## CaB2Se6 [#64]
r2SCAN+rVV10 results
electron effective mass along [001]: 0.97 mₑ
electron m* (∥ a): 1.3 mₑ
electron effective mass along b: 1.6 mₑ

## RbK2TcO4 [#121]
r2SCAN meta-GGA results
electron eff. mass (ab plane): 1.7 mₑ
electron effective mass along [001]: 3.7 mₑ

## NaC6O2Br4 [#14]
r2SCAN+rVV10 results
electron effective mass along b: 1.7 mₑ

## Ba2CuUS5 [#36]
r2SCAN+rVV10 results
electron m* (∥ a): 5.6 mₑ
electron effective mass along [001]: 12 mₑ

## Co2CrTi3(PO4)6 [#146]
r2SCAN+U results
electron effective mass along [001]: 18 mₑ

## AgZnPS4 [#33]
r2SCAN meta-GGA results
electron effective mass along b: 0.95 mₑ
electron effective mass along [001]: 1.4 mₑ
electron m* (∥ a): 1.4 mₑ

## Tl3NiMn2Cl9 [P-3m1]
r2SCAN+U results
electron eff. mass (ab plane): 1.4 mₑ

## BiAlO3 [#54]
r2SCAN meta-GGA results
electron effective mass along [001]: 0.39 mₑ
electron effective mass along b: 0.40 mₑ
electron m* (∥ a): 0.42 mₑ

## Ba6SnGe2 [Immm]
r2SCAN meta-GGA results
electron m* (∥ a): 0.53 mₑ
electron effective mass along b: 1.9 mₑ
electron effective mass along [001]: 2.1 mₑ

## Na2CeBiS4 [#10]
r2SCAN meta-GGA results
electron effective mass along b: 0.24 mₑ
me* (2° from [100]): 0.64 mₑ
electron effective mass me* at 2° from the (001) normal: 2.7 mₑ

## Mn2(CO3)3 [P1]
r2SCAN+U results
me* (13° from [1−1−1]): 2.1 mₑ
me* (21° from a*): 2.7 mₑ
me* (15° from [01−1]): 3.3 mₑ

## K2TiSb2S6 [#12]
r2SCAN+rVV10 results
electron m* (∥ a): 1.8 mₑ
electron effective mass along b: 3.2 mₑ
effective mass of electrons along the ab-plane normal: 30 mₑ

## MgCoSi2O6 [#61]
r2SCAN+U results
electron m* (∥ a): 24 mₑ

## La6CrSn2S14 [#1]
r2SCAN meta-GGA results
me* (14° from a*): 4.1 mₑ
me* (11° from [011]): 6.2 mₑ
me* (15° from [01−1]): 13 mₑ

## Gd6WO12 [R-3]
r2SCAN meta-GGA results
electron eff. mass (ab plane): 13 mₑ
electron effective mass along [001]: 6.5 mₑ

## KTlBeBr4 [#11]
r2SCAN+rVV10 results
electron effective mass along b: 1.3 mₑ
me* (11° from [100]): 2.4 mₑ
electron effective mass me* at 11° from the (001) normal: 2.9 mₑ

## PbHg4F10 [I4/m]
r2SCAN meta-GGA results
electron eff. mass (ab plane): 1.6 mₑ
electron effective mass along [001]: 1.1 mₑ

## V3(PO4)2 [#14]
r2SCAN+U results
electron effective mass me* at 5° from the (001) normal: 0.69 mₑ
me* (5° from [100]): 0.88 mₑ
electron effective mass along b: 0.98 mₑ

## Ce2CdZnAs2O2 [#115]
r2SCAN meta-GGA results
electron eff. mass (ab plane): 0.40 mₑ
electron effective mass along [001]: 2.0 mₑ

## CsHgCl3 [#145]
r2SCAN+rVV10 results
electron eff. mass (ab plane): 0.45 mₑ
electron effective mass along [001]: 0.49 mₑ

## K4BeAs2 [R-3m]
r2SCAN+rVV10 results
electron eff. mass (ab plane): 0.29 mₑ
electron effective mass along [001]: 0.30 mₑ

## Li2Ca3Br8 [#64]
r2SCAN+rVV10 results
electron m* (∥ a): 0.79 mₑ
electron effective mass along b: 1.2 mₑ
electron effective mass along [001]: 1.6 mₑ

## AgCuSe [#8]
r2SCAN+rVV10 results
electron effective mass along b: 0.22 mₑ
me* (11° from [100]): 0.28 mₑ
electron effective mass me* at 11° from the (001) normal: 0.88 mₑ

## Sc3IrO7 [C2221]
r2SCAN meta-GGA results
electron effective mass along [001]: 2.4 mₑ
electron effective mass along b: 2.5 mₑ
electron m* (∥ a): 6.2 mₑ

## Cs2PdBr4Cl2 [#139]
r2SCAN+rVV10 results
electron eff. mass (ab plane): 0.49 mₑ
electron effective mass along [001]: 1.4 mₑ

## Na3Mg2TcO6 [#12]
r2SCAN meta-GGA results
me* (3° from a*): 5.3 mₑ
electron effective mass along b: 6.4 mₑ
electron effective mass me* at 3° from c: 9.2 mₑ

## Rb2PbPu3O12 [#166]
r2SCAN meta-GGA results
electron eff. mass (ab plane): 7.0 mₑ

## K5Nb(CN)8 [#82]
r2SCAN meta-GGA results
electron eff. mass (ab plane): 10 mₑ
electron effective mass along [001]: 1.3 mₑ

## PdPBr3 [#12]
r2SCAN+rVV10 results
electron effective mass along b: 1.7 mₑ
electron effective mass me* at 10° from the (001) normal: 1.9 mₑ
me* (10° from [100]): 14 mₑ

## K3PO4 [#62]
r2SCAN meta-GGA results
electron effective mass along [001]: 0.54 mₑ
electron m* (∥ a): 0.58 mₑ
electron effective mass along b: 0.59 mₑ

## MgB2C2 [#58]
r2SCAN meta-GGA results
electron m* (∥ a): 0.33 mₑ
electron effective mass along [001]: 0.77 mₑ
electron effective mass along b: 2.5 mₑ

## huntite-type TbAl3(BO3)4
r2SCAN meta-GGA results
electron eff. mass (ab plane): 6.9 mₑ
electron effective mass along [001]: 1.4 mₑ